interstitial H near the interface of Al2O3 on As-terminated In0.5Ga0.5As(001), 0.3 Å into the amorphous Al2O3 from interface 2, the lower As-terminated (001) face of In0.5Ga0.5As against Al2O3, bonded to 1 O at charge +1, bonded to 2 Al at charge -1 | TASK (remark: one site in one model; a metastable level in HSE06; includes a wider rearrangement of the stack; the H stays a proton, with its electrons on the stack's own atoms; the same calculation in HSE06 missed its lab check) | thermodynamic charge-state transition energy (+1/0) from the valence band top of In0.5Ga0.5As: 0.79 eV